Calculated properties

At the r2SCAN+rVV10 level, an unsupported (-111) nanosheet comprising 6 cationic layers of m-ZrO₂ (P21/c) (with 2 H2O taken up on each face, doped with 1 Al for Zr and 1 interstitial H per 44 Å² cell, dopants in the middle layers) (remark: not checked against measurements) shows a dissolution energy of aluminium from α-alumina and H₂O, with monoclinic ZrO₂ as by-product of 1.050 eV per Al.
According to r2SCAN+rVV10, an unsupported (101) nanosheet comprising 6 cationic layers of t-HfO₂ (P42/nmc) (indexed on a 3.6 × 3.6 × 5.2 Å cell, with 2 H2O taken up on each face, doped with 1 Al for Hf and 1 interstitial H per 45 Å² cell, dopants in the middle layers) (remark: not checked against measurements; the doped film is only metastable) has a dissolution energy of aluminium from α-alumina and H₂O, with monoclinic HfO₂ as by-product of 0.844 eV per Al.